Simulation summary

Within r2SCAN+rVV10, K$_2$TlVSe$_4$ (#121) is found to have a basal-plane hole effective mass of 1.5 m0 and a m*$_h$,∥c of 0.82 m0.

Within r2SCAN meta-GGA, Ba3In(BO3)3 (R-3) is found to have a basal-plane hole effective mass of 9.9 m0 and a m*$_h$,∥c of 25 m0.